Computed values

the interface between a-Lu2O3 and GaAs was studied in r2SCAN meta-GGA (remark: a learned potential made the glass; this method failed its lab check), where its gate insulator density ρ_ins equals 9.266 g cm⁻³ and its electronic contribution to the insulator's dielectric constant equals 3.665. Within r2SCAN+rVV10, rhombohedral InSe(0001)/monoclinic As2Te3(100) is found to have an ideal work of separation (W_sep) of 0.18 J/m^2, a smallest cross-interface atomic separation of 3.53 Å and a potential step due to the interface dipole of 0.05 eV. orthorhombic AlGaN2(100) [wurtzite (11-20)]/cubic LaAlO3(100) was studied in r2SCAN+rVV10, where its ideal work of separation (W_sep) equals 3.11 J/m^2, its smallest cross-interface atomic separation equals 1.84 Å and its potential step due to the interface dipole equals 1.48 eV. Within r2SCAN+rVV10, cubic VH2(111)/rhombohedral LaAlO3(0001) is found to have a smallest cross-interface atomic separation of 2.11 Å and a potential step due to the interface dipole of 2.14 eV. Within r2SCAN meta-GGA, Bi in place of Si at the interface of TiSi(111) on Si(001) (1.12×10¹⁴ per cm²) (remark: a lone dopant may differ; an idealized interface; this method failed its lab check) is found to have an E(Si site, interior of Si) − E(main interface site) of 1.28 eV, an energy change on moving the dopant from the main interface site to the Si lattice site in the seventh atomic layer on the Si side of 1.13 eV, a relative energy (Si site in the 3rd Si atomic layer vs. main interface site) of 0.51 eV, a relative energy (Si site in the 2nd Si atomic layer vs. main interface site) of 0.26 eV, an energy with respect to the main interfacial site when replacing Si in the first atomic layer of silicon of 0.00 eV and an energy difference ΔE (Si site in the bulk-like region of TiSi minus main interfacial site) of 2.74 eV. Within r2SCAN+rVV10, a Sr(001)/La2SiO5(−101) stack (remark: this method failed its lab check) is found to have a separation work of 0.76 J/m^2, a Wad (capped at 2γ_metal) of 0.76 J/m^2 and a wetting angle of 36 degrees. tetragonal Zr3GeO8(101)/fcc Ag(111) was studied in r2SCAN+rVV10 (remark: an idealized interface; this method failed its lab check), where its relaxed-ion A/C of the interface equals 1.5 m²/F and its extra SiO₂-equivalent thickness with electronic and lattice screening equals 0.5 Å. Within r2SCAN+rVV10, orthorhombic Sr2Sn(001)/rhombohedral Ca2PI(10-11) is found to have an ideal work of separation (W_sep) of 0.76 J/m^2, a smallest cross-interface atomic separation of 3.05 Å and a potential step due to the interface dipole of 0.04 eV. the 2D heterostructure CdI2/Bi2Te2S was studied in r2SCAN+rVV10 with HSE06 band edges (remark: this method failed a lab check: barrier for holes), where its valence band offset (Bi2Te2S relative to CdI2) equals 1.024 eV. P213 CoSi(100) on F-43m ZnSe(110) was studied in r2SCAN+rVV10, where its smallest cross-interface atomic separation equals 2.39 Å and its potential step due to the interface dipole equals -0.35 eV. As substituting for Si at the C49-TiSi2(010)/Si(001) interface (1.69·10¹⁴ at./cm²) was studied in r2SCAN meta-GGA (remark: an idealized interface; this method failed its lab check), where its electron Schottky barrier height equals 0.47 eV and its SBH for holes equals 0.31 eV. Au(001) on CaO(110) (rock salt structure) was studied in r2SCAN+rVV10 with HSE06 band edges, where its electron Schottky barrier equals 2.76 eV.